First-principles data

Crystal & Space group & Case & Method & Remark & Result \\
\hline
amorphous In-Ga-Zn-O (In:Ga:Zn = 2:2:1) & - & O atom (bonded to 2 In, 1 Ga and 1 Zn; 2.52 Å from the defect) at interstitial H (charge -1; as H on metal; nearest metals In at 1.8 Å, In at 1.9 Å, Ga at 2.7 Å, Ga at 3.2 Å and In at 3.4 Å) & HSE06 on r2SCAN geometries & such values missed their lab check; a learned potential made the glass; usually not the lowest form at this charge & ¹⁷O quadrupolar coupling constant C_Q -2.16 MHz \\
reduced-density amorphous InGaZnO4 (ρ = 5.24 g cm⁻³) & - & In atom (neighbours O at 2.06, 2.13, 2.18, 2.19, 2.26 and 2.46 Å; nearest metal Zn at 2.97 Å; 5.59 Å from the defect) at an O vacancy (charge +1; the missing O was bonded to 2 In and 1 Ga; nearest metals In at 1.9 Å, In at 2.0 Å, Ga at 2.1 Å, Ga at 2.9 Å and In at 3.5 Å) & r²SCAN & not checked against measurements; a learned potential made the glass; this method's Ga and In couplings were 30 to 70% too small in two measured radicals; the isotropic part lacks core polarization; this form is never the stable one in HSE06 & isotropic part of the ¹¹⁵In hyperfine tensor 107 MHz; A_min(¹¹⁵In) (hyperfine principal value of smallest magnitude) 104 MHz; principal value of A(¹¹⁵In) with the second-largest magnitude 104 MHz; ¹¹⁵In HFCC (largest-magnitude principal component) 113 MHz \\
titanium diphosphide (TiP2) & Pnma, No. 62 & - & rev-vdW-DF2 & not checked against measurements & formation enthalpy (from solid Ti and black phosphorus) -0.88 eV atom⁻¹ \\
amorphous Al2O3 surface bearing 7.2 OH groups per nm² & - & reaction O-H* + Hf(OtBu)4 → O-Hf(OtBu)3* + tBuOH (Hf(OtBu)4 = tetrakis(tert-butoxo)hafnium), simulation cell cross-section 2.22 nm² & ωB97M-V//r2SCAN+rVV10 & r2SCAN+rVV10 missed its lab check on barriers; an approximate top, which may be no true saddle; one patch of a glass that a learned potential made; other bonds change too; the slab has a lower form & ΔE_TS (vs. separated reactants) -2.21 eV \\
silicon (Si) & - & Va_Si-Sb_Si complex, charge -2, spin 1/2, about D3d symmetry, nucleus: Si with 4 Si at 2.36 to 2.37 Å, 6.06 Å from the atom with the most spin, mean of 6 alike & PBEsol on HSE06 geometries & probably depends on the cell's size; sensitive to the k-mesh & spin density integrated over the atom's Voronoi cell 0.007 electrons \\
a-InGaO (In:Ga = 3:1) & - & O atom (bonded to 2 In and 1 Ga; 3.78 Å from the defect) at an O vacancy holding two H (charge 0; as two H on metals; the missing O was bonded to 2 In and 2 Ga; nearest metals Ga at 2.1 Å, In at 2.1 Å, Ga at 2.2 Å, In at 2.5 Å and Ga at 3.3 Å) & r²SCAN & such values missed their lab check; a learned potential made the glass & ¹⁷O quadrupolar coupling constant C_Q 5.21 MHz; η_Q 0.41 \\
anatase TiO2 supercell of 8 formula units with 2 Ti replaced by In and 2 H added interstitially & - & stress-free P1 structure, lowest-energy arrangement identified, parent anatase axes, a ≤ b & GGA-PBEsol & the same calculation in r2SCAN+rVV10 missed its lab check & ω_soft (E ∥ a) 148 1/cm; soft-mode frequency (E ∥ b) 60 1/cm; c-axis soft-mode frequency 203 1/cm; relative contribution of the soft mode to the lattice dielectric constant along a 0.12; Δε_soft/ε_ion along b 0.12; soft-mode dielectric strength normalised to the sum over all polar phonons (E ∥ c) 0.17 \\
free-standing (110) slab of polar orthorhombic (Pca21) Hf0.5Zr0.5O2 with 5 cation layers & - & polar axis: c, ordering: alternate Hf and Zr planes, adsorbates: none & HSE06 on r2SCAN+rVV10 geometries & not checked against measurements & surface formation energy (mean of both faces) 1.69 J/m²; energy with respect to the bulk monoclinic (P21/c) phase 843.2 meV per cation; ΔE_bulk of the parent phase relative to the m-phase (P21/c) 67.1 meV per cation; absolute value of the vacuum-level discontinuity across the film 0.28 eV \\
adsorption system of HfCl4 on hydroxylated ZrO2(001) (monoclinic phase), 7.5 bridging OH nm^-2 & - & molecularly adsorbed at 0.93 per nm² & RPBE-D3//r2SCAN+rVV10 & not checked against measurements & E_ads (negative for stable adsorption) -1.97 eV \\
gallium arsenide (GaAs) & F-43m, No. 216 & substitutional Y on the Ga sublattice at an anti-phase boundary on (110), after in-plane rigid-body translation from the ideal structure, charge state 0, relative to the same site in the bulk & r2SCAN (VASP) & not checked against measurements; the reference site may not be converged & segregation energy at a site with 1 gallium and 3 arsenic neighbours, 0.9 Å from the fault centre 0.680 eV; site energy at 3.0 Å from the fault center with 4 As neighbors -0.180 eV; site energy at 5.0 Å from the fault center with 4 As neighbors -0.001 eV; site energy at 7.0 Å from the fault center with 4 As neighbors -0.086 eV \\
polar orthorhombic (Pca21) Hf0.5Zr0.5O2 with Sn on 12.5% of the cation sites & - & stress-free, one quasi-random Hf14Zr14Sn4O64 cell & HSE06 on r2SCAN+rVV10 geometries & not checked against measurements & calculated band gap (counting any defect levels) 5.40 eV \\
anatase TiO2 (101) (bulk I41/amd, free-standing slab, 6 cation layers) & - & 2-by-1 cell, both faces clean & r2SCAN+rVV10 & not checked against measurements & surface formation energy (mean of both faces) 0.86 J/m²; absolute value of the vacuum-level discontinuity across the film 0.01 eV \\
gaseous ZrF2(NMe2) & - & name: (dimethylamido)difluorozirconium & binary-encounter-Bethe (BEB) theory on Hartree-Fock orbitals with an ωB97M-V threshold & not checked against measurements; Hartree-Fock's electronic state may differ from DFT's & total electron-impact ionization cross section Q_ion(8 eV) 0.218 Å²; total electron-impact ionization cross section Q_ion(10 eV) 0.583 Å²; total electron-impact ionization cross section Q_ion(12 eV) 1.11 Å²; total electron-impact ionization cross section Q_ion(15 eV) 1.94 Å²; total electron-impact ionization cross section Q_ion(20 eV) 4.22 Å²; total electron-impact ionization cross section Q_ion(30 eV) 8.20 Å² \\
reaction Al(C2H5)3* → Al(C2H5)2* + C2H5* on Al/Ni-terminated NiAl(110) precovered with 6.4 Cl per nm² & - & cell cross-section 0.94 nm^2 & harmonic transition-state theory on RPBE//rev-vdW-DF2 & the layer rearranges into a higher form than its reference, and a lower one may exist; the search may have missed a lower arrangement of the layer; may be too fast, as any rise to the separated fragments isn't counted & log10(reaction probability per collision from the gas) at 300 °C, site blocking by the layer ignored -20.6 \\
the aqueous reaction H3PO4 + Si(OH)3(OGa(OH)2(H2O)) → Si(OH)3(OP(O)(OH)2) + Ga(OH)3(H2O) & - & undissociated molecules at 1 mol/L in pure water, no explicit solvent & PBE0-D3(BJ)/SMD//B3LYP-D4 & checked against only a few measurements & reaction Gibbs energy Δ_rG at 25 °C 19.4 kJ/mol \\
elementary reaction chain-C6* → CCCC* + C2* on CoAl(110) (Al/Co termination) & - & chain-C6: a chain of bare carbon atoms & optB88-vdW//rev-vdW-DF2 & the same calculation in rev-vdW-DF2 missed its lab check; the barrier may be too low, as DFT didn't follow the whole path & E_a from the adsorbed reactant 1.48 eV \\
amorphous SiO2 surface bearing 4.1 OH groups per nm² & - & reaction O-H* + Ru(EtCp)2 → O-Ru(EtCp)* + EtCpH (Ru(EtCp)2 = bis(ethylcyclopentadienyl)ruthenium) at a full inhibitor layer of butanoic acid (bound by nPrCOOH + OH* → C4H7O2* + H2O; 3.4 per nm²), simulation cell cross-section 1.45 nm² & HSE06-D3(BJ)//r2SCAN+rVV10 & not checked against measurements; a higher saddle may lie on the way; one patch of a glass that a learned potential made; the slab has a lower form & ΔE_TS (vs. separated reactants) 3.60 eV; activation barrier from the adsorbed state 4.50 eV \\
the gas-phase ion-pair formation e⁻ + MoH2 → MoH⁺ + H⁻ + e⁻ & - & - & CCSD(T)//ωB97X-D3(BJ) & not checked against measurements & 0 K thermochemical threshold energy 9.31 eV \\
the reaction CH2NC* → CH2* + CN* on Si-terminated CoSi2(111) & - & - & rev-vdW-DF2 & this method missed its lab check & E_a from the adsorbed reactant 1.06 eV \\
(100) surface of HfF4 & - & reaction Hf(CO)* + 4 F* → Hf vacancy + HfF4(CO)(g) at a top Hf atom (originally bonded to 6 F), 1.52 nm^2 surface supercell & rev-vdW-DF2//r2SCAN+rVV10 & not checked against measurements & desorption energy of the etching product 2.81 eV \\
cobalt (Co) & P63/mmc, No. 194 & W_Co at a basal <a>-type edge dislocation, dislocation with 1/3⟨11-20⟩ Burgers vector on the (0001) slip plane, line parallel to ⟨1-100⟩, supercell length 8.7 Å per defect along the line & r2SCAN on RPBE geometries & this method missed its lab check in other metals; this method wrongly puts fcc cobalt below hcp & defect–dislocation binding energy, positive for attraction 0.17 eV \\
tantalum carbide (TaC) & Fm-3m, No. 225 & random distribution of tantalum vacancies, 2.9 defects per 100 lattice sites, i.e. 6% of the Ta sublattice & GGA-PBEsol & - & RMS atomic displacement from lattice sites 0.05 Å; largest principal strain against the perfect crystal at equal volume (in any cell, uncertain by up to 2 points) 0.1 % \\
[Cr(H2O)6]³⁺(aq) + Cl⁻(aq) ⇌ [CrCl(H2O)5]²⁺(aq) + H2O & - & - & PBE0-D3(BJ)/SMD//B3LYP-D4 with 12 explicit outer waters & the same calculation in ωB97M-V/SMD missed its lab check; the method's mean absolute error on like measurements is 2.2 log units & log stability constant (log₁₀ K) at 25 °C -0.6 \\
single Mo adatom on Cu(111) with W in a quarter of its top layer & - & - & GGA-PBEsol & the adatom is metastable, as it's lower once it enters or rearranges the surface; functionals disagree on its spin; the added element's arrangement is assumed & energy change on exchange with a top-layer atom 0.259 eV \\
clean RuAl(110) surface after uptake of 4.0 I atoms/nm² & - & 1.00 nm^2 surface supercell & r2SCAN+rVV10 & r2SCAN+rVV10's magnetism here may be an artefact & Q_Bader (mean, before modification) of surface Ru that ends up bonded to 1 added I -1.83 e; mean net atomic charge (Bader) after modification, surface Ru with 1 added I neighbors -1.69 e; average initial length of the Ru–Al back bonds left unbroken by the modification, for surface Ru atoms that bond to 1 added I 2.577 Å; post-modification average Ru–Al back-bond distance (unbroken bonds) at surface Ru sites with 1 added I 2.593 Å \\
lone Fe atom on substrate-free pristine single-layer graphene & - & - & HSE06+rVV10 on r2SCAN+rVV10 geometries & the same calculation in r2SCAN+rVV10 missed its lab check & E_b at the lowest-energy site, relative to the free atom (positive = bound) 0.14 eV; energy of the transition state for crossing the sheet, with the free atom as zero 8.25 eV \\
CCC* dissociation into C2* and C* on the Si-terminated TaSi2(10-12) surface & - & - & harmonic transition-state theory on RPBE//rev-vdW-DF2 & the surface itself rearranges & log10 of the rate constant of the forward reaction in s⁻¹ at 200 °C -7.4; log10 of the rate constant of the forward reaction in s⁻¹ at 300 °C -3.9; log10 of the rate constant of the forward reaction in s⁻¹ at 400 °C -1.3; log10 of the reverse rate coefficient in s⁻¹ per surface site at 300 °C, for unit coverages of the reacting species 3.6 \\
Sn-substituted Pca2₁ Hf0.5Zr0.5O2, 18.8% of cation sites & - & zero stress, one Hf13Zr13Sn6O64 special quasirandom structure (SQS) & LDA & not checked against measurements & calculated band gap (counting any defect levels) 3.42 eV \\
MgO (100) surface, no adsorbates & - & reaction Mg* + BBr3(g) → [1 B in Mg's place, with 1 Br adsorbed]* + MgBr2(g) at a top Mg atom (originally bonded to 5 O), 1.41 nm^2 surface supercell & rev-vdW-DF2//r2SCAN+rVV10 & not checked against measurements & conversion reaction energy 0.20 eV \\
SiH2(NEt2)2 adsorbed on β-Si3N4(0001) with 6.0 NH2 and 6.0 NH per nm² & - & coverage 0.67 per nm², intact & ωB97M-V//r2SCAN+rVV10 & not checked against measurements & E_ads (negative for stable adsorption) -0.80 eV \\
2H-molybdenum ditelluride & P63/mmc, No. 194 & Bi_Te & HSE & spin-orbit coupling matters here, and is left out; may be too deep; not checked against measurements & (0/-1) CTL above the VBM 0.17 eV; (0/-1) CTL below the CBM 1.04 eV \\
Cu2O & Pn-3m & Na on Cu's site & HSE & - & d_min(Na–O), q = 0 2.10 Å; off-center distance of the Na dopant, charge state 0 0.01 Å \\